Simulation summary

Within DFT (PBEsol), the (11-20) surface of Ta2CS in R-3m (11.3 Å film) is found to have a WF of 4.0 eV.